formula	symmetry	case	functional	surface energy γ [J/m^2]
MgZn2O3(0 1 0)	P2_1/c	-	r2SCAN	0.9
Y7ScO12(11-23)	R-3	-	r2SCAN	1.4
HgAl2SnS6(0 0 1)	P-4	-	r²SCAN+rVV10	0.1
Cu14MgO16	P-1	(001) surface	r²SCAN+U+rVV10	0.4